Calculated properties

Compound; Space group; System; Theory; Remark; Electron affinity [eV]; lab value
YKS2 (11-20); R-3m; 6.1-Å-thick slab; SCAN; -; 2.29; -
cinnabar CdTe; P3121; (10-10) surface, 9.1 Å film; PBEsol; -; 4.41; CdTe (F-43m): electron affinity = 4.28 eV (p-type)
HfAlN2F (11-20); P-6m2; 8.3-Å-thick slab; PBE; -; 3.46; -
ZnTe (zinc telluride); -; slab model of the (110) surface, ≈9-Å-thick layer; HSE06@PBE; -; 3.20; -
TiHf2S6; C2/m; atomically thin sheet, 1-layer; rev-vdW-DF2; -; 5.76; -
ordered Zr0.5Ti0.5O2 (001); P2/c; 12.7-Å-thick slab; HSE06; -; 3.27; -
2H-cuprous aluminate (11-20); -; 7.1-Å-thick slab; HSE06; -; 2.59; -
GeSi3; Cmcm; (001) surface, 7.8 Å film, hydrogen-capped; PBEsol; -; 3.52; -
MoWS3Se; Cm; atomically thin sheet, 2L; r²SCAN; doubtful; 3.75; -
ordered Cd0.5Zn0.5Cl2; C2/m; atomically thin sheet, 1-layer; PBE+D3(BJ); -; 3.74; -
β-silicon nitride (0001); -; 7.3-Å-thick slab; PBE0@PBE; -; 3.04; Si3N4 (amorphous): electron affinity = 2.1 eV
wurtzite indium(III) arsenide (10-10); P63mc; 14.9-Å-thick slab; PBEsol; -; 4.45; InAs (zincblende, F-43m): electron affinity = 4.9 eV (298 K)
ordered Sn0.75Ge0.25O; I4mm; atomically thin sheet, 1-layer; rev-vdW-DF2; -; 2.88; -
BiLiCl4; C2/m; atomically thin sheet, 2L; PBE+D3; -; 4.58; -
Sb2SSeTe; -; neutral Te vacancy (VTe) (3-fold site) in a sheet, 20 atoms per supercell; PBE; doubtful; 4.68; -
TaNbO5; Cm; (010) surface, 3.8 Å film; PBEsol; -; 3.98; -
KCl (potassium chloride); -; slab model of the (001) surface, ca. 12 Å thick, outermost potassium exchanged for thallium; PBEsol; -; 2.32; -
In4GaP5; R3m; (11-20) surface, 6.1 Å film; r2SCAN+D3(BJ)-ATM; -; 4.57; -
Sb2Se3 (antimony triselenide); -; atomically thin sheet; PBE; -; 4.47; -
HgMgSeTe (11-20); R3m; 8.9-Å-thick slab; PBEsol; -; 4.05; -
ordered GeS0.5Se0.5; P21/m; atomically thin sheet, 1-layer; rev-vdW-DF2; -; 3.48; -
wurtzite ZnSe; P63mc; (10-10) surface, 6.9 Å film; r²SCAN; -; 3.58; ZnSe (F-43m): electron affinity = 3.9 eV
hexagonal antiperovskite Ba3NSb (11-20); P63/mmc; 15.2-Å-thick slab; HSE06; -; 1.72; -
t-hafnia (100); -; 9.0-Å-thick slab; r²SCAN; -; 1.69; HfO2 (phase not stated): electron affinity = 2.7 eV
AlTlPAs (010); Pm; 6.2-Å-thick slab; LDA; -; 4.69; -
rock-salt thallium(I) iodide (110); -; 7.6-Å-thick slab; PBE; -; 3.33; TlI (Cmcm): electron affinity = 3 eV
Cu2GeSe3 (copper germanium selenide); Cc; (010) surface, 11.9-Å-thick slab; r²SCAN; -; 4.59; -
In2GaAlP4; P3m1; (11-20) surface, 6.1 Å film; PBEsol; -; 4.38; -
WZ indium(III) phosphide (10-10); -; 3.6-Å-thick slab; PBE; -; 3.10; InP (cubic, F-43m): electron affinity = 4.38 eV
AgGaTe2; I-42d; (110) surface, 11.1 Å film; r2SCAN+D3(BJ); -; 3.85; -
Sn2HfS5Se; Cm; atomically thin sheet, 1-layer; rev-vdW-DF2; -; 5.87; -
ZrSiN2F2; -; slab model of the (010) surface, roughly 7 angstroms thick, using the ordered phase's crystallographic axes, outermost fluorine atoms replaced by chlorine; PBEsol; -; 3.15; -